Within B2GP-PLYP-D3(BJ)//ωB97X-D3(BJ), the gas-phase dissociative ionization e⁻ + SnMe(NMe2)2 → Sn(NMe2)2 + CH3⁺ + 2 e⁻ (remark: not checked against measurements) is found to have a thermochemical threshold at 0 K of 10.60 eV. Within r2SCAN-D4//ωB97X-D3(BJ), the ion-pair process e⁻ + SnH2(PH3) → [SnH2]⁻ + [PH3]⁺ + e⁻ (gas phase) (remark: not checked against measurements) is found to have a thermochemical threshold at 0 K of 9.07 eV. Within ωB97M-V//ωB97X-D3(BJ), the gas-phase dissociative electron attachment e⁻ + AlCl2(SMe) → AlCl(SMe)⁻ + Cl (remark: not checked against measurements) is found to have a thermochemical threshold at 0 K of 2.90 eV. the gas-phase ion-pair formation e⁻ + RhH(chd) → RhH⁻ + chd⁺ + e⁻ (chd: 1,3-cyclohexadiene) was studied in r2SCAN-D4//ωB97X-D3(BJ) (remark: not checked against measurements; the double hybrid and the other functionals disagree), where its thermochemical threshold at 0 K equals 9.15 eV. the gas-phase ion-pair formation e⁻ + B(SMe)3 → B(SMe)2⁺ + SMe⁻ + e⁻ was studied in r2SCAN-D4//ωB97X-D3(BJ) (remark: not checked against measurements), where its thermochemical threshold at 0 K equals 8.78 eV. Within ωB97M-V//ωB97X-D3(BJ), the gas-phase dissociative electron attachment e⁻ + TeO2Br → TeO2⁻ + Br (remark: not checked against measurements) is found to have a thermochemical threshold at 0 K of -1.64 eV. Br atom elimination from GeHBr2 upon gas-phase electron capture to leave the GeHBr⁻ anion was studied in r2SCAN-D4//ωB97X-D3(BJ) (remark: not checked against measurements), where its thermochemical threshold at 0 K equals 0.75 eV. the gas-phase dissociative electron attachment e⁻ + YCl2(OMe) → YCl2⁻ + OCH3 was studied in ωB97M-V//ωB97X-D3(BJ) (remark: not checked against measurements), where its thermochemical threshold at 0 K equals 3.47 eV. NbI(g) + e⁻ → Nb⁻(g) + I(g) was studied in r2SCAN-D4//ωB97X-D3(BJ) (remark: not checked against measurements; includes a large, rough spin-orbit shift; an atom's spin-orbit lowering may be too small), where its thermochemical threshold at 0 K equals 2.70 eV. the gas-phase ion-pair formation e⁻ + MoCpCl(CO) → MoCp(CO)⁺ + Cl⁻ + e⁻ was studied in PBE0-D3(BJ)//ωB97X-D3(BJ) (remark: not checked against measurements), where its thermochemical threshold at 0 K equals 7.38 eV. Within r2SCAN-D4//ωB97X-D3(BJ), H atom elimination from HSO2 upon gas-phase electron capture to leave the SO2⁻ anion (remark: not checked against measurements) is found to have a thermochemical threshold at 0 K of -0.28 eV. the gas-phase reaction e + InCl2(NiPr2) → NiPr2⁺ + InCl2⁻ + e (ion-pair formation, rearranged cation) was studied in B2GP-PLYP-D3(BJ)//ωB97X-D3(BJ) (remark: not checked against measurements), where its thermochemical threshold at 0 K equals 4.22 eV. the gas-phase dissociative electron attachment e⁻ + Si(SiCl3)Cl → Si(SiCl3)⁻ + Cl was studied in PBE0-D3(BJ)//ωB97X-D3(BJ) (remark: not checked against measurements), where its thermochemical threshold at 0 K equals 1.64 eV. Within PBE0-D3(BJ)//ωB97X-D3(BJ), the loss of O⁻ from TeO2(OH) on gas-phase electron attachment to leave neutral TeO(OH) (remark: not checked against measurements) is found to have a thermochemical threshold at 0 K of 1.13 eV. the gas-phase dissociative electron attachment e⁻ + TaMeCl2 → TaMeCl⁻ + Cl was studied in CCSD(T)//ωB97X-D3(BJ) (remark: not checked against measurements; a ground state's spin is unsure), where its thermochemical threshold at 0 K equals 3.77 eV. Within B2GP-PLYP-D3(BJ)//ωB97X-D3(BJ), the gas-phase dissociative ionization e⁻ + Te(iPr)2 → Te(iPr)⁺ + iPr + 2 e⁻ (remark: not checked against measurements) is found to have a thermochemical threshold at 0 K of 10.07 eV. O atom elimination from AlOI upon gas-phase electron capture to leave the AlI⁻ anion was studied in PBE0-D3(BJ)//ωB97X-D3(BJ) (remark: not checked against measurements), where its thermochemical threshold at 0 K equals 3.66 eV. the gas-phase ion-pair formation e⁻ + NEtMe2 → (CH3)2NCHCH3⁺ + H⁻ + e⁻ (parent molecule: ethyldimethylamine) was studied in CCSD(T)//ωB97X-D3(BJ) (remark: not checked against measurements), where its thermochemical threshold at 0 K equals 8.26 eV. the gas-phase ion-pair formation e⁻ + WH2F3 → WH2F2⁺ + F⁻ + e⁻ was studied in r2SCAN-D4//ωB97X-D3(BJ) (remark: not checked against measurements), where its thermochemical threshold at 0 K equals 9.86 eV. Within B2GP-PLYP-D3(BJ)//ωB97X-D3(BJ), the gas-phase dissociative ionization e⁻ + GeH3(NMe2) → GeH2(NMe2)⁺ + H + 2 e⁻ (remark: not checked against measurements) is found to have a thermochemical threshold at 0 K of 9.64 eV. the gas-phase dissociative electron attachment e⁻ + MoCl3(OiPr) → MoCl2(OiPr)⁻ + Cl was studied in B2GP-PLYP-D3(BJ)//ωB97X-D3(BJ) (remark: not checked against measurements), where its thermochemical threshold at 0 K equals 1.90 eV. Within B2GP-PLYP-D3(BJ)//ωB97X-D3(BJ), the gas-phase dissociative ionization e⁻ + Ni(OH)(acac) → Ni(OH)⁺ + acac + 2 e⁻ (acac: acetylacetonato) (remark: not checked against measurements) is found to have a thermochemical threshold at 0 K of 12.76 eV. Within CCSD(T)//ωB97X-D3(BJ), the gas-phase dissociative electron attachment e⁻ + TeCl(NEtMe) → Te(NEtMe) + Cl⁻ (remark: not checked against measurements) is found to have a thermochemical threshold at 0 K of -0.79 eV. electron-impact cracking of AlH(SH) gas to Al(SH)⁺ + H + 2e⁻ was studied in B2GP-PLYP-D3(BJ)//ωB97X-D3(BJ) (remark: not checked against measurements), where its thermochemical threshold at 0 K equals 10.20 eV. the gas-phase dissociative electron attachment e⁻ + SeH(tBu) → SeH + tBu⁻ was studied in CCSD(T)//ωB97X-D3(BJ) (remark: not checked against measurements), where its thermochemical threshold at 0 K equals 2.59 eV. the gas-phase ion-pair formation e⁻ + PMe2 → PMe⁺ + CH3⁻ + e⁻ was studied in ωB97M-V//ωB97X-D3(BJ) (remark: not checked against measurements), where its thermochemical threshold at 0 K equals 11.57 eV. Within CCSD(T)//ωB97X-D3(BJ), the gas-phase ion-pair formation e⁻ + SbO2F → SbO2⁺ + F⁻ + e⁻ (remark: not checked against measurements; a ground state's spin is unsure) is found to have a thermochemical threshold at 0 K of 10.79 eV. Within r2SCAN-D4//ωB97X-D3(BJ), the gas-phase dissociative ionization e⁻ + SnH3(OMe) → SnH2(OMe)⁺ + H + 2 e⁻ (remark: not checked against measurements) is found to have a thermochemical threshold at 0 K of 10.39 eV. electron-impact cracking of SnH2(PH3) gas to SnH(PH3)⁺ + H + 2e⁻ was studied in PBE0-D3(BJ)//ωB97X-D3(BJ) (remark: not checked against measurements), where its thermochemical threshold at 0 K equals 9.02 eV. Br atom elimination from RuClBr3 upon gas-phase electron capture to leave the RuClBr2⁻ anion was studied in CCSD(T)//ωB97X-D3(BJ) (remark: not checked against measurements; some of this molecule's thresholds have a large triples correction), where its thermochemical threshold at 0 K equals -1.85 eV. Within ωB97M-V//ωB97X-D3(BJ), the gas-phase dissociative electron attachment e⁻ + AlBr3(py) → AlBr3⁻ + pyridine (py: pyridine) (remark: not checked against measurements) is found to have a thermochemical threshold at 0 K of 0.27 eV. the loss of I⁻ from CHI3 on gas-phase electron attachment to leave neutral CHI2 was studied in r2SCAN-D4//ωB97X-D3(BJ) (remark: not checked against measurements), where its thermochemical threshold at 0 K equals -1.31 eV.